Computed values

C12H16MgO8 (P2_1/c) was studied in r2SCAN+rVV10, where its number of electrons in occupied 1s states per H atom equals 0.6, its occupied H 1s band center relative to the valence band maximum equals -5.66 eV, its number of electrons in occupied 2p states per C atom equals 2.6, its occupied C 2p band center relative to the valence band maximum equals -5.59 eV, its number of electrons in occupied 2p states per O atom equals 4.6 and its occupied O 2p band center relative to the valence band maximum equals -4.37 eV.